Relaxed structures from a DFT study of the aqueous equilibrium [Pb(H3SiO4)(H2O)3]⁺ + H3SiO4⁻ ⇌ [Pb(H3SiO4)2(H2O)2] + H2O; ligand, in any protonation state: silicate

They can include metastable forms and fragments. Learned potentials proposed many of the starting structures.

A dissolved species (10 H, 10 O, 1 Pb and 2 Si atoms, singlet), relaxed in B3LYP-D4 in a continuum of water:
23
pbc="F F F"
Pb 1.831 -1.151 -0.762
O 0.832 0.888 -0.224
Si -0.251 1.861 -0.878
O -0.419 1.408 -2.475
O 0.119 3.468 -0.816
O -1.712 1.829 -0.128
O 0.122 -2.112 0.42
Si -0.765 -1.361 1.514
O -2.163 -0.696 0.901
O 0.037 -0.072 2.175
O -1.26 -2.331 2.751
O 2.784 -0.905 1.778
O 0.117 -1.228 -2.758
H 3.409 -0.164 1.832
H 0.925 3.758 -1.267
H -0.15 -0.277 -2.818
H -2.712 -1.253 0.328
H -1.095 1.855 -3.005
H -0.622 -2.97 3.101
H 0.597 -1.414 -3.58
H 0.38 0.504 1.442
H -1.987 0.952 0.227
H 1.982 -0.59 2.241

A dissolved species (8 H, 9 O, 1 Pb and 2 Si atoms, singlet), relaxed in B3LYP-D4 in a continuum of water:
20
pbc="F F F"
Pb 2.287 -1.426 0.409
O 1.081 -0.13 1.814
Si 0.355 1.284 1.77
O 0.391 2.148 3.177
O -1.268 1.015 1.515
O 0.956 2.286 0.604
O 0.37 -2.328 -0.384
Si -1.003 -1.751 -0.949
O -0.587 -0.497 -1.979
O -1.905 -2.87 -1.762
O -2.088 -1.196 0.148
O 1.816 0.439 -1.298
H 1.244 2.512 3.455
H -1.85 1.783 1.416
H 1.327 1.817 -0.174
H -1.293 0.075 -2.314
H -1.439 -3.442 -2.389
H -1.823 -0.4 0.67
H 0.953 0.181 -1.721
H 2.474 0.501 -2.009

A dissolved species (10 H, 10 O, 1 Pb and 2 Si atoms, singlet), relaxed in B3LYP-D4 in a continuum of water:
23
pbc="F F F"
Pb 1.492 1.571 -0.71
O 1.376 0.039 0.949
Si 1.068 -1.531 0.859
O 1.118 -2.021 -0.727
O 2.133 -2.507 1.663
O -0.368 -1.93 1.56
O -0.947 2.24 0.352
Si -2.233 1.205 0.48
O -2.203 0.289 -0.839
O -3.633 2.023 0.689
O -2.099 0.229 1.798
O 0.09 0.127 -1.884
O 3.276 -0.209 -1.555
H 2.773 -1.043 -1.453
H 0.115 0.321 -2.834
H -1.002 -1.191 1.692
H -3.879 2.702 0.042
H -1.293 0.2 -1.331
H 0.675 -1.35 -1.322
H -0.783 2.887 1.056
H 3.044 -2.53 1.335
H -2.158 0.607 2.689
H 3.436 -0.127 -2.509

A dissolved species (10 H, 10 O, 1 Pb and 2 Si atoms, singlet), relaxed in B3LYP-D4 in a continuum of water:
23
pbc="F F F"
Pb -0.009 2.442 0.059
O -1.882 -0.594 1.59
Si -0.351 -0.382 2.236
O 0.073 1.112 1.885
O 0.624 -1.583 1.694
O -0.38 -0.694 3.858
O 0.947 0.765 -1.203
Si 0.47 -0.523 -2.004
O 1.243 -0.799 -3.436
O -1.107 -0.472 -2.467
O 0.739 -1.836 -1.008
O -2.198 1.08 -0.468
O 2.795 2.098 0.16
H -1.675 0.058 -1.864
H -3.006 1.618 -0.464
H 2.431 1.436 -0.476
H 2.189 -1.002 -3.403
H -2.264 -1.484 1.597
H 0.693 -1.693 0.715
H -2.27 0.446 0.294
H -0.797 -0.032 4.427
H 0.482 -2.713 -1.332
H 3.253 2.752 -0.39

A dissolved species with 12 outer waters (32 H, 21 O, 1 Pb and 2 Si atoms, singlet), relaxed in B3LYP-D4 in a continuum of water:
56
pbc="F F F"
Pb 2.409 -1.911 1.452
O 1.194 -0.597 2.833
Si 0.319 0.727 2.736
O 0.401 1.732 4.038
O -1.274 0.337 2.579
O 0.792 1.659 1.425
O 0.503 -2.971 0.742
Si -0.929 -2.447 0.235
O -0.623 -1.147 -0.762
O -1.759 -3.604 -0.589
O -1.977 -1.989 1.408
O 1.807 -0.204 -0.284
H 1.266 2.194 4.216
H -1.935 1.075 2.452
H 1.261 1.151 0.722
H -1.343 -0.461 -0.938
H -1.275 -4.029 -1.334
H -1.755 -1.146 1.88
H 0.888 -0.484 -0.552
H 2.361 -0.365 -1.096
O -2.907 2.439 2.228
H -2.534 2.973 2.969
H -2.441 2.765 1.427
O -2.413 0.695 -1.225
H -2.026 1.521 -0.854
H -2.468 0.833 -2.202
O -0.079 -4.598 -2.574
H -0.257 -5.354 -3.154
H 0.618 -4.892 -1.928
O 1.616 -5.05 -0.53
H 2.53 -4.782 -0.707
H 1.216 -4.284 -0.028
O 0.512 -1.965 -3.17
H 0.078 -1.616 -2.356
H 0.361 -2.937 -3.113
O 2.296 3.95 1.809
H 3.05 3.911 1.201
H 1.759 3.149 1.602
O -1.547 3.668 4.306
H -1.969 3.583 5.174
H -0.841 2.978 4.294
O 2.675 3.122 4.386
H 3.466 2.566 4.454
H 2.689 3.484 3.465
O -2.54 1.025 -3.948
H -1.959 0.372 -4.415
H -3.43 0.865 -4.297
O -1.259 2.878 0.037
H -0.457 2.525 0.49
H -0.986 3.698 -0.4
O 3.011 -0.987 -2.563
H 3.244 -0.313 -3.219
H 2.164 -1.384 -2.888
O -0.897 -0.781 -5.184
H -0.252 -0.349 -5.766
H -0.355 -1.229 -4.485

A dissolved species with 12 outer waters (34 H, 22 O, 1 Pb and 2 Si atoms, singlet), relaxed in B3LYP-D4 in a continuum of water:
59
pbc="F F F"
Pb 0.476 1.774 -0.99
O -1.19 -1.222 1.134
Si 0.383 -0.847 1.519
O 0.662 0.636 0.987
O 1.375 -2.015 0.944
O 0.603 -0.92 3.157
O 1.047 -0.047 -2.267
Si 0.372 -1.433 -2.685
O 0.807 -1.991 -4.164
O -1.292 -1.316 -2.701
O 0.821 -2.609 -1.617
O -1.953 0.551 -0.773
O 3.035 1.805 -0.593
H -1.672 -0.608 -2.136
H -2.403 1.282 -0.29
H 3.489 2.454 -1.153
H 0.813 -1.344 -4.914
H -1.472 -2.174 1.014
H 1.232 -2.268 -0.004
H -1.771 -0.123 -0.071
H -0.028 -0.353 3.679
H 0.484 -3.534 -1.759
H 3.191 2.105 0.347
O -2.009 -3.705 0.714
H -2.799 -3.911 1.236
H -2.308 -3.708 -0.227
O -2.567 -3.616 -1.972
H -3.436 -3.728 -2.383
H -2.205 -2.753 -2.297
O 2.933 0.532 3.744
H 2.118 0.002 3.585
H 2.855 0.84 4.659
O -1.161 0.768 4.355
H -1.98 0.498 3.876
H -0.869 1.558 3.846
O 1.047 -0.094 -6.106
H 1.544 0.515 -5.502
H 0.225 0.374 -6.32
O 2.437 1.251 -4.175
H 2.213 2.186 -4.055
H 1.958 0.777 -3.441
O -0.446 2.616 2.415
H 0.174 3.376 2.411
H 0.022 1.887 1.921
O -2.808 2.425 1.069
H -1.963 2.65 1.538
H -3.327 3.242 1.032
O 3.393 2.598 1.95
H 2.739 3.309 2.119
H 3.178 1.878 2.588
O -3.219 0.07 2.593
H -3.248 0.919 2.102
H -2.569 -0.461 2.083
O -0.238 -5.061 -2.015
H -1.159 -4.721 -2.104
H -0.009 -5.411 -2.89
O 1.476 4.639 2.32
H 1.59 5.209 3.097
H 1.412 5.25 1.568

A dissolved species with 12 outer waters (36 H, 23 O, 1 Pb and 2 Si atoms, singlet), relaxed in B3LYP-D4 in a continuum of water:
62
pbc="F F F"
Pb -0.884 0.997 -0.343
O 0.92 -3.447 0.94
Si 1.105 -1.897 0.381
O -0.223 -1.03 0.629
O 1.467 -1.899 -1.229
O 2.44 -1.329 1.149
O 1.071 1.633 -1.379
Si 2.647 1.425 -1.168
O 3.549 2.693 -1.676
O 3.008 1.261 0.44
O 3.198 0.088 -1.985
O -0.642 -0.697 -2.412
O -1.497 -0.983 2.998
O 0.516 2.067 1.558
H 0.215 -3.983 0.545
H 0.712 -1.566 -1.785
H 2.372 -1.275 2.151
H 3.389 2.986 -2.61
H 2.925 0.336 0.778
H 2.682 -0.73 -1.796
H -0.49 -0.233 -3.272
H -1.548 -1.088 -2.447
H -1.012 -0.98 2.13
H -2.444 -0.953 2.745
H 1.443 1.877 1.298
H 0.407 1.66 2.457
O 0.251 3.063 -3.435
H -0.441 3.688 -3.174
H 0.532 2.578 -2.601
O 0.236 0.854 3.96
H -0.002 1.373 4.763
H -0.53 0.263 3.757
O 2.777 0.499 -4.758
H 2.971 0.271 -3.823
H 1.797 0.475 -4.814
O 0.094 -3.185 3.712
H -0.596 -2.502 3.557
H 0.36 -3.45 2.809
O 2.909 3.26 -4.279
H 2.948 2.321 -4.578
H 1.953 3.394 -4.096
O -2.432 -2.676 0.278
H -1.634 -2.104 0.385
H -3.079 -2.277 0.898
O -3.194 -1.595 -2.043
H -2.962 -2.118 -1.225
H -3.686 -2.196 -2.622
O -4.518 0.299 -0.485
H -4.084 -0.311 -1.128
H -4.029 1.132 -0.561
O 2.095 -1.201 3.784
H 1.527 -0.406 3.92
H 1.467 -1.951 3.898
O -4.072 -1.032 1.873
H -4.287 -0.483 1.076
H -4.921 -1.255 2.282
O -0.336 2.356 6.216
H -0.877 1.878 6.865
H -0.852 3.152 6.011
O -0.036 0.685 -4.688
H -0.069 1.619 -4.361
H -0.606 0.648 -5.471
